First-principles data

Formula; Space group; Case; Method; Remark; E_vac − E_CBM (semilocal DFT) [eV]; E_vac − E_VBM (semilocal DFT) [eV]; experiment
ε-silver vanadium oxide; -; (1 0 0) facet; r2SCAN meta-GGA; -; 6.15; 7.21; -
RaTiO3; R3m; (10-10) surface; r2SCAN+rVV10; from the mean of two faces 0.5 eV apart; 2.85; 5.99; -
KTb2CuS4; Cmcm; (130) surface; r2SCAN+rVV10; 4f levels left out; 3.27; 4.37; -
cadmium silicon diphosphide (CdSiP2); I-42d; (1 1 0) facet; r2SCAN+rVV10; -; 4.05; 5.58; -
Cd3 O2 S1; Cc; (0 1 0) facet; r2SCAN+rVV10; -; 5.86; 6.24; -
Ge1 K2 Se3; P-1; (1 0 1) facet; r2SCAN+rVV10; -; 2.86; 4.95; -
Cu2InBSe4; I-4; (101) surface; r2SCAN+rVV10; -; 4.11; 5.26; -
MgSb2O6; P42/mnm; (110) surface; r2SCAN+rVV10; -; 6.23; 8.39; -
huttonite (thorium(IV) silicate); -; (0 1 1) facet; r2SCAN+rVV10; -; 2.02; 7.43; -
Ag1 Al3 P2 Te2; P-4m2; (0 0 1) facet; r2SCAN+rVV10; -; 3.33; 4.13; -
8H-zinc(II) sulfide; -; (11-20) facet; r2SCAN+rVV10; -; 3.61; 6.33; ZnS (phase not stated): electron affinity = 3.82 eV (300 K), ionisation energy = 7.5 eV (photothreshold)
Ag2 Ge1 Hg1 S2 Se2; C2; (1 0 0) facet; r2SCAN+rVV10; about 0.3 eV more on a face of like energy; 4.75; 5.19; -
Ag1 Ga1 Mg2 Se4; I-42m; (1 1 0) facet; r2SCAN meta-GGA; -; 4.18; 6.17; -
ordered In0.25Ga0.75N; P-43m; (1 1 0) facet; r2SCAN meta-GGA; from the mean of two faces 0.6 eV apart; 4.41; 5.79; -
B1 Ba1 F1 O3 Zn1; P-6; (11-22) facet; r2SCAN+rVV10; a learned potential puts a cut that couldn't be used 0.19 J/m² lower; 1.90; 6.08; -
HoScO3; Pnma; (121) surface; r2SCAN+rVV10; 4f levels left out; 1.73; 6.86; -